perovskite lanthanum scandate, (0 0 1) slab, 8.6 Å thick film | PBE | surface energy 1.11 J/m²
Li2Si (space group R-3m) | r2SCAN | lattice constant a 4.334 Å | lattice constant c 18.45 Å
MoPI (space group P63mc), sheet, 3 layers | rev-vdW-DF2 (remark: doubtful) | work function 3.62 eV
Cs4I3Br (space group Im-3m) | PBE | mean electronic relative permittivity 3.123 | long-wavelength refractive index (mean over directions) 1.767 | birefringence (extraordinary less ordinary index) 0.000
LaYO3 (space group P1), neutral H interstitial, 30-atom cell | PBE | largest shift of a host atom 0.463 Å
potassium triselenide (K2Se3) (space group Cmc2_1) | HSE06@PBE | theoretical smallest direct gap 1.408 eV
beta-gallium telluride, germanium substitutional on gallium (Ge(Ga)), substitution level 1/16 | PET-OMat-S (machine-learned potential) (remark: doubtful: it includes the strain energy of another functional's geometry) | substitution energy 1.01 eV
PbSiO4 (space group Pmn21), (100) surface, 7.5 Å film | PBE (remark: doubtful: it includes the strain energy of another functional's geometry) | surface energy 0.35 J/m²